compound, symmetry, theory, result
Al2Mo2V3Nb, C2, r2SCAN, average distance between V and its 14 nearest neighbours 2.854 Å; average distance between Nb and its 14 nearest neighbours 2.856 Å
Al6Co6VNb4TaLi6, P1, r2SCAN, average distance between V and its 14 nearest neighbours 2.712 Å
Hf3V2W4, Immm, r2SCAN, average distance between V and its 14 nearest neighbours 2.999 Å